First-principles data

W2Mo2Si6GeC9 [#160], intermediate pair | rev-vdW-DF2 (remark: doubtful: it includes the strain energy of another functional's geometry) | pairwise interaction energy ΔE_int (positive = repulsive) -2.598 eV
(100)-oriented TaW5 surface [#12], 9.5-Å-thick slab | BEEF-vdW | computed band-gap energy 0.00 eV
(11-20)-oriented Ge3SeTe2 surface [#156], 6.1-Å-thick slab | HSE06 | electron affinity (EA) 4.20 eV
MgCdZn4O6 [#6], neutral O monovacancy (site 6 of 6), 24-atom simulation cell, with respect to the elemental phases | mBEEF (remark: doubtful: it includes the strain energy of another functional's geometry) | formation energy 3.46 eV